## NiAg₂Zn₃ intermetallic (space group No. 123)
HSE06 results
calculated band gap: 0.00 eV